compound	method	C-H distance in the transition state (breaking bond) [Å]	H-O distance in the transition state (forming bond) [Å]	magnitude of the transition state's imaginary frequency (rigid slab) [cm-1]	net Bader charge on the adsorbate in the transition state [e]	zero-point correction to the forward barrier [eV]
surface step CH₃CH₂C(O)CCCHCHCH* + O* → CH₃CH₂C(O)CCCHCHC* + OH* on the (321) face of molybdenum	rev-vdW-DF2	1.58	1.29	1613	-3.44	-0.11